Calculations on a regular Si atom (as a self-trapping site) near the interface of HfO2/SiO2 on Si(110) (1.6 Å into the amorphous SiO2 from interface 3, the second interface of SiO2 with HfO2, at a site bonded to 4 O, Fermi level at the VBM of Si) with r2SCAN (remark: one site in one model; not checked against measurements) yield a charge-state 0 formation energy measured from the as-built neutral site of 0.00 eV.

Calculations on a regular Si atom (as a self-trapping site) near the interface of amorphous SiO2 on amorphous InGaZnO4 (model 2) (5.5 Å into the amorphous SiO2 from interface 1, at a site bonded to 4 O, Fermi level at the VBM of amorphous InGaZnO4) with HISS (remark: one site in one model; not checked against measurements) yield a charge-state 0 formation energy measured from the as-built neutral site of 0.00 eV.